{"formula": "reduced-density amorphous InGaZnO4 (ρ = 4.75 g cm⁻³)", "case": "O atom (bonded to 1 In, 1 Ga and 1 Zn; 3.48 Å from the defect) at an O vacancy (charge 0; the missing O was bonded to 1 Ga and 2 Zn; nearest metals Ga at 1.5 Å, Zn at 1.7 Å, Zn at 2.8 Å, In at 3.1 Å and Ga at 3.6 Å)", "xc": "LAK on r2SCAN geometries", "remark": "such values missed their lab check; a learned potential made the glass", "¹⁷O NMR quadrupolar coupling parameter C_Q [MHz]": 4.04}